First-principles data

GaAlN2 (P4/mmm, no. 123), uniaxial strain ε = +1.5% along [110] / PET-OMat-S (machine-learned potential) / strain energy E_s: 1.507 meV atom⁻¹ / tension-positive uniaxial stress: 3.490 GPa
3C-GaP, -0.5% (001) biaxial strain / GFN1-xTB (tight binding) / strain energy E_s: 0.375 meV atom⁻¹ / average in-plane stress (tensile positive): -0.543 GPa
3C-SiC (F-43m, no. 216), -3.6% biaxial strain parallel to (001), zero out-of-plane strain / DFT (PBEsol) / strain energy E_s: 48.24 meV atom⁻¹ / average in-plane stress (tensile positive): -21.98 GPa
zinc-blende AlAs (F-43m, no. 216), uniaxial strain ε = +0.8% along [001] / revPBE / strain energy E_s: 0.351 meV atom⁻¹ / tension-positive uniaxial stress: 0.595 GPa
GaAlAs2 (P3m1, no. 156), uniaxial strain ε = +3.6% along [0001] / GFN1-xTB (tight binding) / strain energy E_s: 9.652 meV atom⁻¹ / tension-positive uniaxial stress: 3.699 GPa
zincite (ZnO), +2.4% (0001) biaxial strain / Tersoff (force field) / strain energy E_s: 9.359 meV atom⁻¹ / average in-plane stress (tensile positive): 5.282 GPa
SiGe (P-6m2, no. 187), +3.6% (0001) biaxial strain / DFT-LDA / strain energy E_s: 33.19 meV atom⁻¹ / average in-plane stress (tensile positive): 6.679 GPa
B2NP (P-4m2, no. 115), -1.5% biaxial strain parallel to (001), zero out-of-plane strain / PET-MAD-S 1.6+D3(BJ) (machine-learned potential) / strain energy E_s: 6.714 meV atom⁻¹ / average in-plane stress (tensile positive): -8.591 GPa